{"compound": "iron tetrafluoride", "space_group": "P21212", "method": "r2SCAN+U", "theoretical electronic band gap [eV]": 2.04}
{"compound": "orthorhombic BiSbSe3", "space_group": "Pnma", "method": "HSE", "theoretical electronic band gap [eV]": 1.35}
{"compound": "3R-niobium disulphide", "method": "r2SCAN+rVV10", "theoretical electronic band gap [eV]": 0.20, "lab value": "NbS2 (2H, P63/mmc): band gap = 0 eV (a metal, no gap)"}
{"compound": "Lu2NbO5(OH)", "space_group": "P1", "method": "HSE", "theoretical electronic band gap [eV]": 5.05}
{"compound": "NaAgPb2F6", "space_group": "R3", "method": "HSE", "theoretical electronic band gap [eV]": 4.75}
{"compound": "NaY2CuS4", "space_group": "C2/m", "method": "r²SCAN", "theoretical electronic band gap [eV]": 0.26}
{"compound": "Sr2NiTaO6", "space_group": "R-3", "method": "r2SCAN+U", "theoretical electronic band gap [eV]": 0.84}
{"compound": "potassium hexafluorotantalate", "space_group": "F-43m", "method": "HSE", "theoretical electronic band gap [eV]": 8.65}
{"compound": "Y2FeCo3", "space_group": "P63/mmc", "method": "GGA-PBEsol", "theoretical electronic band gap [eV]": 0.00}
{"compound": "LaCd4Bi4", "space_group": "C2/m", "method": "r²SCAN", "theoretical electronic band gap [eV]": 0.00}
{"compound": "CsSnBr3", "space_group": "P-1", "method": "r2SCAN+rVV10", "theoretical electronic band gap [eV]": 1.52}
{"compound": "SrBiO3", "space_group": "P21/c", "method": "HSE", "theoretical electronic band gap [eV]": 1.19}